Crystal; System; Functional; Remark; Decadic logarithm of the rate constant for release of the gaseous product from the surface in s⁻¹ at 250 °C; log10 of the fraction of impinging molecules that react at 250 °C
methylated a-SiO2 (SiOCH model) with 2.8 Si-CH3 and 1.4 OH per nm²; "reaction Ru(tmm)(CO)3 → Ru(tmm)(CO)2* + CO (Ru(tmm)(CO)3 = tricarbonyl(trimethylenemethane)ruthenium) at a full inhibitor layer of butylphosphonic acid (bound by BuPO3H2 + OH* → PC4H10O3* + H2O; 0.7 per nm²), 1.45 nm² surface unit cell, gas-phase pressure of 10 Pa"; transition-state theory on r²SCAN+rVV10; "not checked against measurements; one patch of a glass that a learned potential made; the slab may have a lower form; with estimated vibrations"; 12.6; -17.9